Simulation summary

At the HSE06 ΔSCF on r²SCAN+rVV10 geometries level, a surface Ga atom (bonded to 3 As, and to N of the adsorbate; 0.2 Å below the adsorbate-free surface's top heavy atom) beside intact adsorbed HfCp(NMe2)3 on bare GaAs(110) (coverage 0.74 per nm²) (remark: its lab check passed, but had no case like this; its calibration, in a metal, may not carry over) shows an E<sub>B</sub>(Ga 2p3/2) (adsorbate-free surface E<sub>vac</sub> = 0, calibrated to one experimental line) of 1121.75 eV.